Task: estimate the PET-OMAD-S (machine-learned potential) result for a neutral Pt-site vacancy in tetragonal PtIn5 (I4/mcm) (24-atom cell, Pt-rich growth conditions).
Answer: formation energy 1.6 eV

Task: estimate the PET-OMat-S (machine-learned potential) result for a neutral P-site vacancy (7-fold site) in hexagonal U2Ni12P7 (P-6) (42 atoms per supercell, pure elements as reference).
Answer: formation energy 2.9 eV